Calculated properties

compound & space group & case & functional & root-mean-square displacement of Fe along one axis at 298 K by r2SCAN+U [Å] \\
\hline
Fe5O8 & #96 & element: Fe & r²SCAN+U, harmonic & 0.07 \\